V5O8(PO4)3 in P4/n was studied in r2SCAN+rVV10 (remark: no self-trapped carrier was found), where its electron self-trapping energy equals 0.00 eV.